| Compound | Case | Functional | Remark | Result |
|---|---|---|---|---|
| α-cristobalite SiO₂(101) surface with 4.9 single silanol groups per nm² | C atom (in C16H41HfN4; bonded to 2 H, N and C; one of 8 alike) of reacted Hf(NEt2)4 (turned into C16H41HfN4 (with H from the slab, on O)), coverage 0.61 per nm² | r2SCAN ΔSCF on r2SCAN+rVV10 geometries | its lab check passed, but had no case like this; other products may be lower | core-level C 1s binding energy (from the vacuum level of the adsorbate-free surface, calibrated to one measured line) 290.39 eV |
| hydroxylated α-Al2O3(0001), with 15.3 bridging OH per nm² | C atom (in C8H8O2Ru; bonded to O and Ru; one of 2 alike) of the adsorbed product of the step Ru(chd)(CO)3 → Ru(chd)(CO)2* + CO (chd = 1,3-cyclohexadiene), coverage 0.73 per nm² | PBEsol ΔSCF on r2SCAN+rVV10 geometries | its lab check passed, but had no case like this; the product may have lower forms | core-level C 1s binding energy (from the vacuum level of the adsorbate-free surface, calibrated to one measured line) 291.11 eV |
| Ru(0001)-p(2×2)-O (θ = 1/4, hcp sites) | C atom (in C2H6N; bonded to 3 H and N; one of 2 alike) of reacted Sn(NMe2)4 (split into C6H18N3Sn (on Ru) and C2H6N (on Ru)), coverage 0.99 per nm² | PBEsol ΔSCF on r2SCAN+rVV10 geometries | its lab check passed, but had no case like this; other products may be lower | core-level C 1s binding energy (from the Fermi level, calibrated to one measured line) 284.76 eV |
| clean NiAl(110) slab | C atom (in C4H10Ga; bonded to 3 H and C; one of 2 alike) of reacted GaEt3 (split into C4H10Ga (on Al and Ni) and C2H5 (on Al and Ni)), coverage 1.08 per nm² | r2SCAN ΔSCF on r2SCAN+rVV10 geometries | its lab check passed, but had no case like this; other products may be lower | core-level C 1s binding energy (from the Fermi level, calibrated to one measured line) 284.52 eV |
| hydroxylated m-ZrO₂(1̄11) at a bridging OH coverage of 4.5 nm⁻² | C atom (in C2H5S; bonded to 3 H and C) of reacted EtSH (split into C2H5S (on Zr) and H (on O)), coverage 0.75 per nm² | PBEsol ΔSCF on r2SCAN+rVV10 geometries | its lab check passed, but had no case like this; other products may be lower | core-level C 1s binding energy (from the vacuum level of the adsorbate-free surface, calibrated to one measured line) 289.28 eV |
| clean Mo(110) | C atom (bonded to 3 H and Al, and to Mo of the surface) of intact adsorbed AlMe2(OiPr), coverage 0.89 per nm² | PBEsol ΔSCF on r2SCAN+rVV10 geometries | its lab check passed, but had no case like this; at best metastable, as a reacted form is lower | core-level C 1s binding energy (from the Fermi level, calibrated to one measured line) 283.59 eV |
| clean Ir(111) | C atom (bonded to H and 2 C, and to Ir of the surface) of intact adsorbed hexafluoroacetylacetone (enol), coverage 0.98 per nm² | PBEsol ΔSCF on r2SCAN+rVV10 geometries | its lab check passed, but had no case like this | core-level C 1s binding energy (from the Fermi level, calibrated to one measured line) 284.49 eV |
| aminated m-HfO₂(001) with 3.8 bridging NH₂/nm² and 3.8 bridging OH/nm² | C atom (bonded to 3 H and C) of intact adsorbed EtSH, coverage 0.95 per nm² | r2SCAN ΔSCF on r2SCAN+rVV10 geometries | its lab check passed, but had no case like this; the surface is metastable, as it has a lower form | core-level C 1s binding energy (from the vacuum level of the adsorbate-free surface, calibrated to one measured line) 290.22 eV |
| bare Si(100) in the p(2×2) buckled-dimer reconstruction | C atom (in CH3S; bonded to 3 H and S) of reacted MeSH (split into CH3S (on Si) and H (on Si)), coverage 0.85 per nm² | HSE06 ΔSCF on r2SCAN+rVV10 geometries | its lab check passed, but had no case like this; other products may be lower | core-level C 1s binding energy (from the vacuum level of the adsorbate-free surface, calibrated to one measured line) 290.10 eV |
| OH-terminated amorphous InGaZnO₄ (6.9 OH nm⁻²) | C atom (in C5HF6O2; bonded to 3 F and C; one of 2 alike) of reacted hexafluoroacetylacetone (enol) (split into C5HF6O2 (on Ga) and H (on O)), coverage 0.86 per nm² | HSE06 ΔSCF on r2SCAN+rVV10 geometries | its lab check passed, but had no case like this; one small patch, and a learned potential made the glass; the surface is metastable, as it has a lower form; other products may be lower; less sure, as electrons probably drifted into a level that the hole pulls down | core-level C 1s binding energy (from the vacuum level of the adsorbate-free surface, calibrated to one measured line) 297.89 eV |
| bare TiN(100) | C atom (bonded to 2 H, C and Ga, and to Ti of the surface; one of 2 alike) of intact adsorbed GaEt3, coverage 0.86 per nm² | PBEsol ΔSCF on r2SCAN+rVV10 geometries | its lab check passed, but had no case like this; the hole is probably overscreened in this small cell | core-level C 1s binding energy (from the Fermi level, calibrated to one measured line) 284.65 eV |
| bare CoSi2(111), ending in a Si-Co-Si trilayer | C atom (in C6H16NSi; bonded to 3 H and C; one of 4 alike) of reacted SiH3(NiPr2) (split into C6H16NSi (on Co and Si) and H (on Co and Si)), coverage 0.91 per nm² | r2SCAN ΔSCF on r2SCAN+rVV10 geometries | its lab check passed, but had no case like this; other products may be lower | core-level C 1s binding energy (from the Fermi level, calibrated to one measured line) 284.32 eV |
| clean RuAl(110) slab | C atom (in CH3; bonded to 3 H, and to 2 Ru and Al of the surface) of reacted ZnMe2 (split into CH3Zn (on Ru) and CH3 (on Al and Ru)), coverage 1.00 per nm² | r2SCAN ΔSCF on r2SCAN+rVV10 geometries | its lab check passed, but had no case like this; other products may be lower | core-level C 1s binding energy (from the Fermi level, calibrated to one measured line) 284.05 eV |
| bare β-Si3N4(0001) | C atom (in C2H5Zn; bonded to 3 H and C) of reacted ZnEt2 (split into C2H5Zn (on N and Si) and C2H5 (on Si)), coverage 0.67 per nm² | r2SCAN ΔSCF on r2SCAN+rVV10 geometries | its lab check passed, but had no case like this; the surface is metastable, as it has a lower form; other products may be lower | core-level C 1s binding energy (from the vacuum level of the adsorbate-free surface, calibrated to one measured line) 290.28 eV |
| clean Co(0001) | C atom (bonded to 3 H and C) of intact adsorbed MeCHO, coverage 1.19 per nm² | RPBE ΔSCF on r2SCAN+rVV10 geometries | - | core-level C 1s binding energy (from the Fermi level, calibrated to one measured line) 284.56 eV |
| bare cubic TaN(100), distorted | C atom (bonded to 3 H and Al, and to Ta of the surface; one of 2 alike) of intact adsorbed AlMe3, coverage 0.65 per nm² | r2SCAN ΔSCF on r2SCAN+rVV10 geometries | its lab check passed, but had no case like this; the thin slab distorts; the surface is metastable, as it has a lower form; the slab is probably too thin, so it may be 0.4 eV off | core-level C 1s binding energy (from the Fermi level, calibrated to one measured line) 284.70 eV |